1. barium tin germanide (Ba₄Sn₅Ge₂) (P2/m): r2SCAN meta-GGA position of the reflectivity dip 500 nm, reflectivity at the dip wavelength 44 %
2. Ti₂PTe₂ (R-3m): r²SCAN+rVV10 average partial charge on titanium by Bader partitioning 1.48 e, average partial charge on phosphorus by Bader partitioning -1.66 e, average partial charge on tellurium by Bader partitioning -0.65 e
3. Rb3CaMn2F9 (P-3m1): HSE06 hybrid DFT calculated direct gap E_g^dir 5.51 eV
4. Sc5RhPd2 (Pbam): r2SCAN meta-GGA reflectance at 450 nm 41 %, reflectance at 550 nm 46 %, reflectance at 633 nm 55 %, reflectance at 650 nm 55 %
5. Sc₂Pd intermetallic (Fd-3m): r2SCAN meta-GGA unscreened Drude plasma energy 1.04 eV, lowest plasmon energy 11.25 eV, total solar absorptance of an opaque surface 46 %, VLT (10 nm film) 25 %, average imaginary part of the interband relative permittivity (800–2500 nm) 36
6. lanthanum chromium americium oxide (La₃Cr₄AmO₁₂) (Pm): r²SCAN+U shifted to the HSE06 gap direct optical absorption onset E_onset at 1 μm⁻¹ 3.26 eV, calculated onset energy in excess of the band gap E_g 0.18 eV, direct optical absorption onset E_onset at 10 μm⁻¹ 3.32 eV, direct optical absorption coefficient α at λ = 589 nm 0.00 per μm, ideal solar cell efficiency η (thickness L = 0.5 μm, direct absorption) 2.1 %
7. CdMgGe₂O₆ (C2/c): r2SCAN meta-GGA hole mass 19° off the a-axis 1.2 m_e, b-axis hole effective mass 5.4 m_e, hole effective mass at 19° from the c* axis 7.8 m_e
8. La2Ni3IrP4 (P-4m2): r2SCAN meta-GGA minimum nickel–phosphorus bond distance d_min 2.29 Å, minimum iridium–phosphorus bond distance d_min 2.42 Å, minimum lanthanum–phosphorus bond distance d_min 3.06 Å
9. Ti3IrN (Cmcm): r2SCAN meta-GGA CIELAB lightness L* 76, a* value -1, yellowness (b*) 3, C* (CIELAB color) 3
10. Ba2MgGa3 (Cm): r2SCAN meta-GGA ε_2 at 0.5 eV excluding the intraband (Drude) term 32, ε_2 at 0.75 eV excluding the intraband (Drude) term 17, ε_2 at 1 eV excluding the intraband (Drude) term 16, ε_2 at 1.25 eV excluding the intraband (Drude) term 23, ε_2 at 1.5 eV excluding the intraband (Drude) term 26, ε_2 at 2 eV excluding the intraband (Drude) term 24
11. Ta2VMo (P4/mmm): r2SCAN meta-GGA average Bader volume of Ta 17.4 Å³, average Bader volume of V 13.2 Å³, average Bader volume of Mo 17.9 Å³
12. Co₂La₇SrLiO₁₆ (P1): r²SCAN+U average Bader volume of Li 2.7 Å³, average Bader volume of Sr 16.2 Å³, average Bader volume of La 17.7 Å³, average Bader volume of Co 6.5 Å³, average Bader volume of O 12.9 Å³
13. thallium ruthenium oxide (Tl₆RuO₆) (R-3): r2SCAN meta-GGA net spin moment 0.15 Bohr magnetons per atom
14. LaAuIn6 (P4/mmm): r2SCAN meta-GGA K_0 61 GPa
15. Mo₂Sc₄C₃S₃ (C2/c): r2SCAN meta-GGA average Bader volume of Sc 9.5 Å³, average Bader volume of Mo 13.4 Å³, average Bader volume of C 14.0 Å³, average Bader volume of S 20.8 Å³
16. vanadium carbide (V₂₃C₆) (Fm-3m): r2SCAN meta-GGA unscreened plasma frequency 1.80 eV, Fermi-surface rms average of v_F 1.27 ×10⁵ m/s, electrical resistivity times electron MFP 21.7 ×10⁻¹⁶ Ω m²
17. zirconium iridium silicide (Zr₂Ir₅Si₃) (Cmc2₁): r2SCAN meta-GGA average partial charge on zirconium by Bader partitioning 1.79 e, average partial charge on iridium by Bader partitioning -1.33 e, average partial charge on silicon by Bader partitioning 1.02 e
18. lanthanum tin antimonide (La₅SnSb₄) (I4/m): r²SCAN+rVV10 shear modulus of elasticity 26.3 GPa, elastic modulus (E) 68.2 GPa, Poisson's ratio ν 0.29, density 6.20 g/cm3, bulk modulus (K) 55.3 GPa, universal anisotropy 2.5
19. barium oxide (BaO₃) (Aea2): r2SCAN meta-GGA calculated direct gap E_g^dir 2.99 eV
20. Sc4BiPTe2 (P2/m): r2SCAN meta-GGA mean atomic volume 24.2 Å^3/atom
21. CoSb2O6 (P42/mnm), 121Sb Mössbauer spectrum: r2SCAN meta-GGA Sb Mössbauer shift δ (w.r.t. InSb) 7.95 mm/s, nuclear quadrupole coupling constant of antimony 1.77 mm/s, V_zz(Sb) -4.04 ×10²¹ V/m², asymmetry parameter η of the Sb EFG tensor 0.43
22. strontium mercury iodide (Sr₄HgI₈) (Cm): r²SCAN+rVV10 minimum strontium–iodine bond distance d_min 3.25 Å, minimum mercury–iodine bond distance d_min 4.05 Å
23. potassium cerium uranium selenide (K₃Ce₂USe₆) (C2/m): r²SCAN+rVV10 net spin moment 0.42 Bohr magnetons per atom
24. potassium lanthanum bismuth oxide (K₂LaBiO₄) (P2/m): r2SCAN meta-GGA hole mass 2° off the a-axis 0.59 m_e, b-axis hole effective mass 1.9 m_e, hole effective mass at 2° from the c* axis 6.9 m_e
25. Pd₃PtAl₄ intermetallic (R3): r2SCAN meta-GGA minimum platinum–aluminum bond distance d_min 2.55 Å, minimum palladium–aluminum bond distance d_min 2.57 Å
26. NbNi₄Al₅ intermetallic (P4/mmm): r2SCAN meta-GGA DOS(E_F) 0.37 per eV per atom
27. V4SnSiC2 (P-6m2): r2SCAN meta-GGA saturation magnetic polarisation J_s 0.077 T, spin polarization at E_F 28 %
28. Pd5Ga3 (Pbam): r2SCAN meta-GGA average Bader volume of Pd 16.2 Å³, average Bader volume of Ga 11.8 Å³
29. BaPtZn₃ intermetallic (Cmcm): r2SCAN meta-GGA hyperbolic window width 0.00 eV, average imaginary part of the interband relative permittivity (800–2500 nm) 36
30. shandite-type In₂Ni₃Se₂: r2SCAN meta-GGA K_0 80 GPa
31. CaAl₂O₇B₂ (R32): r2SCAN meta-GGA VB1–VB2 splitting 0.00 eV
32. cesium thallium magnesium fluoride (CsTl₂MgF₅) (Immm): r2SCAN meta-GGA V_zz(Mg) -0.37 ×10²¹ V/m², asymmetry parameter η of the Mg EFG tensor 0.73, absolute value of the nuclear quadrupole coupling constant of magnesium 1.79 MHz, Mg NQR frequency ν_NQR (highest line) 0.494 MHz